DFT results

formula; space group; method; remark; result
Ti3Ir3Ge2Si; No. 189; r²SCAN-L; doubtful: it includes the strain energy of another functional's geometry; ΔH_f -0.78 eV per atom
TiMoGe4; No. 22; SCAN+rVV10; -; DOS within ~0.2 eV of E_F 0.440 states/eV per atom
Mn3FePt4; P4/mmm; PET-OMat-S (machine-learned potential); not the ground state; bulk modulus B_0 165 GPa
InBN2; No. 164; HISS; -; DOS within ~0.2 eV of E_F 0.168 states/eV per atom